| Formula | Symmetry | Case | Method | Result |
|---|---|---|---|---|
| alpha-As2Te3 | - | beryllium incorporated on the arsenic sublattice (Be_As) (6-fold site), 12.5% Be substitution | rVV10 | theoretical ε(lowest unoccupied) − ε(highest occupied) 0.000 eV |
| 2H-NbSe2 | P63/mmc | neutral Nb vacancy, 24-atom cell, Se-rich | r2SCAN+D3(BJ) | ΔE_f 1.6 eV |